First-principles data

A Zn atom (bonded to 4 O; 3.92 Å from the defect) at an O vacancy holding one H (charge +1; as H on metal; the missing O was bonded to 2 Ga and 1 Zn; nearest metals Ga at 1.8 Å, Zn at 1.9 Å, Zn at 2.5 Å, Ga at 3.2 Å and Zn at 3.6 Å) in amorphous Ga-Zn oxide (Ga:Zn = 1:2) was studied in HSE06 on r²SCAN geometries (remark: such values missed their lab check; a learned potential made the glass; includes a lasting rearrangement of the glass), where its ⁶⁷Zn quadrupolar coupling constant C_Q equals 27.7 MHz.
Zn solute substituting for Mo at the 71° mixed dislocation with Burgers vector 1/2⟨111⟩ in molybdenum (Mo) (Im3̄m, No. 229) (Burgers vector 1/2⟨111⟩, line along ⟨111⟩, glide plane (110), one defect per 8.1 Å of line) was studied in RPBE on PBEsol geometries (remark: the same calculation in r2SCAN missed its lab check in other metals), where its defect–dislocation interaction energy, with attraction counted as positive equals 0.61 eV.
The etch step (*O)3Si(OH) + COF2(g) → (*O)3SiF + COF(OH)(g) (COF2 replacing OH) on SiO₂(101) (α-cristobalite) with a surface hydroxyl density of 4.9 nm⁻² in the form of single silanols (1.63 nm² cell) was studied in transition-state theory on r²SCAN+rVV10 (remark: this method missed its lab check on barriers), where its log10 of the pseudo-first-order rate constant in s⁻¹ per free site, from the gas at 1 Torr and 25 °C equals -12.1, its log10 of the pseudo-first-order rate constant in s⁻¹ per free site, from the gas at 1 Torr and 250 °C equals -7.0, its log10 of the pseudo-first-order rate constant in s⁻¹ per free site, from the gas at 1 Torr and 600 °C equals -4.1, its log10 of the unimolecular rate constant in s⁻¹ at 25 °C, adsorbed state to transition state equals -7.8, its log10 of the unimolecular rate constant in s⁻¹ at 250 °C, adsorbed state to transition state equals 0.1 and its log10 of the unimolecular rate constant in s⁻¹ at 600 °C, adsorbed state to transition state equals 4.3.
Arsenic on the tin site in tetragonal rutile stannic oxide (charge +1, no free-carrier scattering, 1e20 defects/cm³, averaged over directions) was studied in r²SCAN + T-matrix and Boltzmann transport (remark: this method missed its lab check on dopants that give free carriers; the defect's scattering is probably a little low), where its kL (T = 200 K) equals 63.3 W/(m·K), its kL (T = 400 K) equals 29.5 W/(m·K) and its kL (T = 600 K) equals 19.2 W/(m·K).
Within PBEsol ΔSCF on r²SCAN+rVV10 geometries, a Mo atom (in Cl3MoO; bonded to O and 3 Cl, and to O and Ru of the surface) of reacted MoOCl4 (split into Cl3MoO (on O and Ru) and Cl (on Ru)) on Ru(0001), with a quarter layer of O in hcp hollows (2×2) (coverage 0.99 per nm²) (remark: its lab check passed, but had no case like this; its calibration, in a metal, may not carry over; other products may be lower; less sure for a transition metal in a compound) is found to have a Mo 3d5/2 core-level binding energy relative to EF (calibrated against one experimental peak) of 229.20 eV.
Within transition-state theory on r²SCAN+rVV10, GeCl4 adsorbed on silicon (100) surface, 2×1 dimer reconstruction, with one chlorine atom on each dimer atom (1.18 nm² cell, gas at 10 Pa) (remark: not checked against measurements) is found to have a lg θeq for molecular adsorption at 250 °C, with no reactions considered of -9.8.
Within r²SCAN ΔSCF on HSE06 geometries, a Si atom (bonded to 4 O at 1.61 to 1.65 Å; 2.8 Å from the defect's centre; 1.8 Å into the amorphous SiO2 from the interface) at interstitial H (charge -1; 2.3 Å into the amorphous SiO2 from the interface) in a stack of a-HfO₂/a-SiO₂ stack (remark: atoms' shifts narrowly missed their lab check; one small model of the interface; the frozen core made Si's shifts 12% too large in test molecules) is found to have a Si 2p core-electron binding energy shift (ΔCEBE), zeroed at the interior average of the amorphous SiO₂ film without the defect of -1.05 eV.
Within B2GP-PLYP-D3(BJ)//ωB97X-D3(BJ), gaseous CrO2H(OiPr) (name: hydrido(isopropoxo)dioxochromium) (remark: not checked against measurements; the double hybrid and the other functionals disagree; spin-contaminated; an electronic state is unsure) is found to have a vertical IE of 14.31 eV.
Within RPBE//r²SCAN+rVV10, the reaction Ga(CH3COO)3* + 3 H* (on O) → Ga vacancy holding 3 H + Ga(CH3COO)3(g) at a top Ga atom (originally bonded to 3 O) on clean β-Ga₂O₃(010) surface (1.37 nm² cell) (remark: not checked against measurements; a state may be metastable; the surface is metastable, as it has a lower form) is found to have a ΔE_des of the etch product of 2.07 eV.
Within harmonic transition-state theory on optB88-vdW//rev-vdW-DF2, the reaction Rh(chd)* + O* → Rh(cyclo[CH2CHCHCHCHCH])* + OH* on Rh(111) (chd: 1,3-cyclohexadiene) (remark: the same calculation in rev-vdW-DF2 missed its lab check on barriers) is found to have a log10(kf/s⁻¹) at 200 °C, per site at unit coverages of 3.8, a log10(kf/s⁻¹) at 300 °C, per site at unit coverages of 5.4, a log10(kf/s⁻¹) at 400 °C, per site at unit coverages of 6.5 and a base-10 logarithm of the per-site reverse rate constant in s⁻¹ at 300 °C and unit coverages of 4.7.
Within a collision-limit estimate on r²SCAN-D4//PBE0-D3(BJ), the gas-phase reaction Si(NH2)4 → Si(NH2)3 + NH2 (remark: not checked against measurements) is found to have a log10 of the upper limit to the high-pressure-limit rate constant (s⁻¹) at 200 °C of -29.2, a log10 of the upper limit to the high-pressure-limit rate constant (s⁻¹) at 300 °C of -20.7 and a log10 of the upper limit to the high-pressure-limit rate constant (s⁻¹) at 400 °C of -14.7.
Within r²SCAN on r²SCAN+rVV10 geometries, the reaction Si-Si + HF → Si-F + H-Si of one molecule with one Si-Si bond in hydrogenated silicon-rich silicon nitride (SRN, a-SiN:H, H atomic fraction 13%) represented by Si₅₂N₅₆H₁₆ (at one 2.44 Å bond picked for a low product, with the attacked Si bonded to 3 N and 1 Si, and the leaving Si to 3 N and 1 Si at angles of 90°, 114° and 119° to the bond) (remark: not checked against measurements; the glass is a bond-switching model) is found to have a relative energy ΔE of the reactant complex (free gas + empty glass = 0) of 0.98 eV.
An O atom (bonded to 1 In, 1 Ga and 2 Zn; to 2 In and 2 Zn without the defect; 3.16 Å from the defect) at an O vacancy holding one H (charge -1; as H on metal; the missing O was bonded to 1 In and 2 Zn; nearest metals Zn at 1.9 Å, Zn at 2.3 Å, Zn at 2.9 Å, In at 2.9 Å and Zn at 3.3 Å) in amorphous 1:1:2 indium-gallium-zinc oxide was studied in r²SCAN (remark: not checked against measurements; a learned potential made the glass; it may ionize in a larger cell; metals trap two of the electrons, and in HSE06 such forms are almost never as stable as charge +1; includes a lasting rearrangement of the glass; without the cell's charged background, about 0.2 eV higher per unit of positive charge; with the core hole its sign may differ), where its initial-state O 1s core-level binding energy shift relative to the O average in the defect-free film equals 0.10 eV and its defect-induced initial-state shift in the O 1s binding energy of the same atom equals 0.06 eV.
Within HISS, substitutional hydrogen on an oxygen site, H_O, in amorphous indium gallium zinc oxide (In:Ga:Zn = 1:2:1) (mean over sites) (remark: a learned potential made the glass; not checked against measurements; in r2SCAN it would probably ionise first at some sites) is found to have a lowest single-hop barrier from metal-bound H to hydroxyl, charge state +1 of 1.53 eV and a lowest barrier for a single H hop between metal atoms, charge state +1 of 1.75 eV.
Within LAK + Boltzmann transport with a constant mean free path, YCoSi₂ (Cmcm, No. 63) (r2SCAN structure, axes c < a < b) (remark: the same calculation in r2SCAN missed its lab check; so anisotropic that a polycrystal's value can lie far from the mean) is found to have an apparent Hall density at T = 295 K based on the magnitude of the average RH of 3.72 ×10²² cm⁻³ and a μH/λ at 295 K (mean free path λ in nm) of 1.30 cm² V⁻¹ s⁻¹.
Within rev-vdW-DF2 with HSE06 band edges, a molybdenum interstitial in sapphire (aluminium oxide) (with the pure elements as reservoirs) (remark: a lower state may be missing; an unsure finite-size correction; not checked against measurements) is found to have a defect formation energy with EF halfway between the VBM and CBM of 9.09 eV and a most stable charge state with the Fermi level at midgap of 2 e.
the gas-phase reaction BH2(NHtBu) → BH + tBuNH2 was studied in transition-state theory on ωB97M-V//PBE0-D3(BJ) (remark: not checked against measurements; the saddle lies below the separated products; the program warned about an electronic state), where its log10 k∞ (s⁻¹) at 200 °C equals -37.1, its log10 k∞ (s⁻¹) at 300 °C equals -27.5 and its log10 k∞ (s⁻¹) at 400 °C equals -20.8.
Within PBEsol on HSE06 geometries, a nitrogen–aluminum divacancy in aluminum nitride (AlN) (charge +3, spin 3/2, about Cs symmetry, nucleus: Al with 4 N at 1.89 to 1.90 Å, 2.84 Å from the atom with the most spin) (remark: a state with opposed spins is lower; the ground state is unsure; the isotropic part lacks core polarization) is found to have a ²⁷Al isotropic hyperfine coupling constant of 3.62 MHz and a ²⁷Al anisotropic hyperfine constant b (A∥ = a + 2b) of 0.22 MHz.
The reaction SiMe2(NMe2)2 → SiMe2(NMe2)* + NMe2* (with further changes of bonds; SiMe2(NMe2)2 = bis(dimethylamino)dimethylsilane) on model native oxide of Cu: Cu₂O(100), bridging OH coverage 5.6 per nm² (1.43 nm² cell) was studied in HSE06-D3(BJ)//r²SCAN+rVV10 (remark: not checked against measurements; other bonds change too), where its reaction energy from the separated reactants to the adsorbed products equals -1.70 eV.
heavily doped β-Ga₂O₃ (C2/m) in which Hf occupies 1.67% of the Ga positions (N_Hf = 6.3×10²⁰ cm⁻³) (periodic array of neutral dopants, site beside 6 O, at the undoped r2SCAN lattice, no spin-orbit coupling) was studied in LAK on r²SCAN geometries (remark: not checked against measurements), where its penetration of the Fermi level into the conduction band of the impurity-free host with as many electrons in a uniform positive background equals 0.820 eV.
Within r²SCAN, V_O + 1H defect complex in low-density a-InGaZnO₄, ρ = 4.75 g cm⁻³ (charge 0, with H bonded to Ga at 1.59 Å, In at 2.25 Å, and 2.66 Å from the nearest O) (remark: a learned potential made the glass) is found to have a Bader charge on H of -0.45 e.
a single Ru atom adsorbed on TiN(111) with a complete O overlayer at the bulk-continuation N sites was studied in rev-vdW-DF2 (remark: the same calculation in r2SCAN+rVV10 missed its lab check on barriers; an idealized termination), where its adatom migration barrier for hopping in the most favorable direction equals 0.762 eV.
Within RPBE//r²SCAN+rVV10, the reaction Hf(hfac)4* → Hf vacancy + Hf(hfac)4(g) at a top Hf atom (originally bonded to already come out onto the surface, 6.3 Å from its site, and has 6 F) on fluorinated m-HfO₂(1̄11), F areal density 18.3 × 10¹⁴ cm⁻² (in a rebuilt form of the surface, 1.31 nm² cell) (remark: not checked against measurements; crowded by its periodic images; the surface has many rebuilt forms, and lower ones may exist; the surface is metastable, as it has a lower form) is found to have a ΔE_des of the etch product of -2.26 eV.
Within r²SCAN+rVV10, layered hexagonal (held flat) GaN with Gd on 25% of the cation sites (stress-free, one quasi-random Ga36Gd12N48 cell) is found to have a cell volume divided by the number of cation sites of 25.46 Å³ and an axial ratio of 1.390.
H interstitial in an amorphous Ga-Zn mixed oxide (Ga:Zn = 5:1 by moles of metal) (174-atom sample no. 7) was studied in HSE06 (relaxed in HSE06) (remark: a learned potential made the glass; the activation energy is too high, to judge by measurements), where its migration energy for long-range transport measured from the global-minimum site, charge state +1 equals 1.21 eV.
Within r²SCAN+rVV10, a free-standing HfO₂ slab (parent phase: tetragonal P42/nmc, orientation: (100), cation layers: 8) (indexed on a 3.6 × 3.6 × 5.2 Å cell, with 4 H2O taken up on each face per 37 Å² cell) (remark: not checked against measurements; it may have no barrier to the lower form; some molecules are loosely bound and turn easily; sensitive to the arrangement of H; only metastable) is found to have a mean M–(μ_3-O) bond distance on the face with the lower vacuum energy level of 2.10 angstrom, an average Bader charge of O bonded to 3 cations at the surface with the lower vacuum level of -1.31 e, a mean bond distance of OH attached to 1 cation on the side with the lower vacuum level of 2.09 angstrom, a mean Bader charge on OH coordinated to 1 cation on the lower-vacuum-level side of -0.70 e, an average bond length of OH bonded to 2 cations on the surface with the lower vacuum level of 2.21 angstrom and an average Bader charge of OH bridging 2 cations on the termination with the lower vacuum level of -0.70 e.
a 0°-aligned MoSe₂ homobilayer with a lateral offset midway between those of AbA BcB and AbA CaC stacking (under a vertical pressure of 4 GPa, sites lettered from the bottom, anions in capitals) was studied in r²SCAN+rVV10 (remark: not checked against measurements), where its ΔE (ΔH under pressure) vs. AbA BcB stacking equals 38.86 meV per unit cell and its interlayer gap Δz between the interfacial atomic planes equals 2.991 angstrom.
β-Ga₂O₃ (space group C2/m) doped with 1.6×10²¹ cm⁻³ Hf (4.17% substitution on the Ga sublattice) (periodic array of neutral dopants, site beside 6 O, at the undoped r2SCAN lattice, site symmetry m, no spin-orbit coupling) was studied in r²SCAN (remark: not checked against measurements), where its ratio of free-electron concentration to dopant concentration equals 1.
Re on Al's site in Al (Fm-3m) was studied in r²SCAN + defect scattering theory, where its residual resistivity increase per at.% of defects, dilute limit equals 7.53 μΩ cm per at.%.
Within rev-vdW-DF2//r²SCAN+rVV10, the reaction HfCl3* → HfCl2* + Cl* (further dissociation; following HfCl4 → HfCl3* + Cl*; the grafted Hf is bonded to two Ge of the surface) on bare Ge(100), with buckled dimers (p(2×2)) (1.28 nm² cell) (remark: not checked against measurements; other bonds change too) is found to have a reverse barrier of 1.10 eV.
gaseous MoBr5 (name: molybdenum pentabromide) was studied in ωB97M-V//ωB97X-D3(BJ) (remark: a ground state's spin is unsure), where its E(cation, optimized) − E(cation, neutral geometry) equals -0.05 eV.
Within CCSD(T)//ωB97X-D3(BJ), the vapor-phase elimination of atomic I from NI₃ to give NI₂ (remark: not checked against measurements) is found to have a bond dissociation energy at 0 K of 0.97 eV.